{"compound": "MgHfBi", "space_group": "P4/nmm, tetragonal", "method": "DFT-PBE", "E_f [eV atom⁻¹]": -0.2}
{"compound": "KCoO2", "space_group": "Cmcm, orthorhombic", "method": "r2SCAN+rVV10", "elastic shear modulus [GPa]": 21, "E-modulus [GPa]": 53}
{"compound": "MnTe2", "space_group": "Pnnm", "expt.": "MnTe2 (Pa-3): formation enthalpy -125.6 kJ/mol, or -0.4339 eV/atom", "method": "r2SCAN+rVV10", "E_f [eV atom⁻¹]": -0.4}
{"compound": "UVSe3", "space_group": "Pnma", "method": "DFT (r2SCAN)", "theoretical minimum vertical gap between the valence and conduction bands [eV]": 0.23}
{"compound": "MnFe2As", "space_group": "Fm-3m, cubic", "method": "DFT-PBE", "E_f [eV atom⁻¹]": 0.0}
{"compound": "NaAgF4", "space_group": "I4/mcm, tetragonal", "method": "r2SCAN+rVV10", "bulk modulus B0 [GPa]": 48}
{"compound": "LuAuSe2", "space_group": "C2/m, monoclinic", "method": "r2SCAN+rVV10", "magnetic moment per atom [μB per atom]": 0.0}
{"compound": "RbK2ScF6", "space_group": "Fm-3m", "method": "DFT (r2SCAN)", "εp of occupied Rb states [eV]": -6.15, "energy gap from the top of the Rb p band up to the bottom of the F p band [eV]": 3.23}
{"compound": "lithium hydrosulfide", "space_group": "Ama2, orthorhombic", "method": "r2SCAN+rVV10", "theoretical minimum vertical gap between the valence and conduction bands [eV]": 3.86}
{"compound": "Ca2LaN2", "space_group": "P6_3/mmc, hexagonal", "method": "r2SCAN+rVV10", "mass per unit volume [g/cc]": 3.69, "cohesive energy of the solid [eV atom⁻¹]": 4.82, "density of states at the Fermi level [per eV per atom]": 0.16}
{"compound": "AgVF4", "space_group": "I4_1md, tetragonal", "method": "r2SCAN+rVV10", "theoretical bandgap [eV]": 1.2}
{"compound": "Sr2MnRuO6", "space_group": "I4/m, tetragonal", "method": "DFT (r2SCAN)", "E_f [eV atom⁻¹]": -2.3}
{"compound": "cesium hexafluorophosphate", "space_group": "R-3, rhombohedral", "method": "a fit to the RPA's screening (on r2SCAN's bands)", "screening wavenumber [Å⁻¹]": 1.44}
{"compound": "RbMnTe2", "space_group": "I-4m2", "method": "r2SCAN+rVV10", "elastic shear modulus [GPa]": 10.4, "E-modulus [GPa]": 27}
{"compound": "InSiI5", "space_group": "C2/c, monoclinic", "method": "r2SCAN+rVV10", "E_f [eV atom⁻¹]": -0.4}
{"compound": "K2MoF6", "space_group": "C2/m, monoclinic", "method": "r2SCAN+U", "mass per unit volume [g/cc]": 2.82, "formation energy ΔEcp relative to the most competing phases [meV/atom]": 14}